Computed values

- perovskite SrHfO3 with 1 Ga for Hf and 1 Ta for Hf in 8 formula units, lowest arrangement found, stress-free, space group P-1, pseudocubic axes a ≤ b ≤ c: PBEsol on r²SCAN+rVV10 geometries (remark: not checked against measurements) average a-axis dynamical effective charge of oxygen -2.72 e, average Z*bb(O) -2.73 e, Born effective charge along c averaged over all O ions -2.71 e
- rutile TiO2 supercell (16 formula units) containing 1 oxygen vacancy and 2 Al substituting for Ti, lowest arrangement found, (001) film at -1% biaxial strain, space group Fmm2, the ideal rutile cell's axes a ≤ b: PBEsol on r²SCAN+rVV10 geometries (remark: not checked against measurements; the rutile cell can't hold a distortion that may lower it) average a-axis dynamical effective charge of oxygen -2.77 e, average Z*bb(O) -2.77 e, Born effective charge along c averaged over all O ions -3.43 e
- rutile TiO2 with 1 Mg for Ti and 1 O vacancy in 8 formula units, lowest arrangement found, (101) film clamped to the lattice of MoO2, space group P1, the ideal rutile cell's axes: PBEsol on r²SCAN+rVV10 geometries (remark: not checked against measurements; for one orientation of the dopants) average a-axis dynamical effective charge of oxygen -2.50 e, average Z*bb(O) -2.57 e, Born effective charge along c averaged over all O ions -3.10 e
- anatase TiO2 with 4 Mg for Ti and 8 Ta for Ti in 12 formula units, lowest arrangement found, stress-free, space group P-1, the ideal anatase cell's axes a ≤ b: PBEsol on r²SCAN+rVV10 geometries (remark: not checked against measurements) average a-axis dynamical effective charge of oxygen -2.50 e, average Z*bb(O) -2.65 e, Born effective charge along c averaged over all O ions -2.29 e
- rutile TiO2 codoped with 1 Al_Ti and 1 F_O per 8 f.u., lowest-energy configuration found, (110) film epitaxially strained to IrO2, space group Cm, axes of the ideal rutile cell with a ≤ b: PBEsol on r²SCAN+rVV10 geometries (remark: not checked against measurements) average a-axis dynamical effective charge of oxygen -2.89 e, average Z*bb(O) -2.89 e, Born effective charge along c averaged over all O ions -2.99 e, average a-axis dynamical effective charge of fluorine -1.64 e, average Z*bb(F) -1.64 e, Born effective charge along c averaged over all F ions -1.56 e
- superlattice of alternating rutile TiO2 and ZrO2 layers in the (100) orientation, (m, n) = (5, 1) cation planes, stress σ = 0, SG P2, ideal rutile basis: PBEsol on r²SCAN+rVV10 geometries (remark: not checked against measurements; the rutile cell can't hold a distortion that may lower it) average a-axis dynamical effective charge of oxygen -3.08 e, average Z*bb(O) -3.10 e, Born effective charge along c averaged over all O ions -3.61 e
- perovskite-type SrTiO3 in which lanthanum replaces 1 of the strontium atoms and aluminum replaces 1 of the titanium atoms in 4 formula units, most stable of the configurations considered, (001) layer under -3% equibiaxial strain, sp. gr. P2, a ≤ b (pseudocubic): PBEsol on r²SCAN+rVV10 geometries (remark: not checked against measurements; for one orientation of the dopants) average a-axis dynamical effective charge of oxygen -2.93 e, average Z*bb(O) -3.01 e, Born effective charge along c averaged over all O ions -2.85 e
- a (111) superlattice of rock-salt SrO and BaO, 2 and 1 cation planes in turn, stress-free, space group P-3m1, pseudocubic axes a ≤ b ≤ c: PBEsol on r²SCAN+rVV10 geometries (remark: not checked against measurements) average a-axis dynamical effective charge of oxygen -2.56 e, average Z*bb(O) -2.56 e, Born effective charge along c averaged over all O ions -2.56 e
- CaHfO3 (perovskite), space group Pnma, zero stress, pseudocubic axes with a ≤ b ≤ c: PBEsol on r²SCAN+rVV10 geometries (remark: not checked against measurements) average a-axis dynamical effective charge of oxygen -2.64 e, average Z*bb(O) -2.69 e, Born effective charge along c averaged over all O ions -2.69 e
- TiO2/SnO2 superlattice (anatase structure, (001) orientation), 2 and 2 cation planes in turn, stress-free, space group Pmma, the ideal anatase cell's axes a ≤ b: PBEsol on r²SCAN+rVV10 geometries (remark: not checked against measurements) average a-axis dynamical effective charge of oxygen -2.65 e, average Z*bb(O) -2.56 e, Born effective charge along c averaged over all O ions -2.43 e
- anatase TiO2 with 5 Zr for Ti in 8 formula units, one quasi-random cell, stress-free, space group P2, the ideal anatase cell's axes a ≤ b: PBEsol on r²SCAN+rVV10 geometries (remark: not checked against measurements) average a-axis dynamical effective charge of oxygen -2.93 e, average Z*bb(O) -2.93 e, Born effective charge along c averaged over all O ions -2.63 e
- rutile TiO2 codoped with 1 Er_Ti and 1 F_O per 8 f.u., most stable of the configurations tested, unstressed, monoclinic Cm, axes as in ideal rutile with a ≤ b: PBEsol on r²SCAN+rVV10 geometries (remark: not checked against measurements) average a-axis dynamical effective charge of oxygen -2.86 e, average Z*bb(O) -2.86 e, Born effective charge along c averaged over all O ions -3.36 e, average a-axis dynamical effective charge of fluorine -1.62 e, average Z*bb(F) -1.62 e, Born effective charge along c averaged over all F ions -1.85 e